r2SCAN predicts that a freestanding 3.05-nm-thick (110)-oriented thin film of NiSi2 [No. 225] (16-atomic-layer-thick film) (remark: not checked against measurements) has an energy ΔE above the bulk crystalline phase (T = 0 K) of 0.065 eV per atom and an energy relative to bulk, normalised to the nominal surface area (T = 0 K) of 1.22 J/m^2.